First-principles data

1. In₃AgSb₂Te₂ [P4̄m2], point defect Niᵢ: r2SCAN+rVV10, against HSE06's band edges defect donor level below the conduction band edge 0.05 eV, distance of the deepest charge transition level from the closer band edge 0.05 eV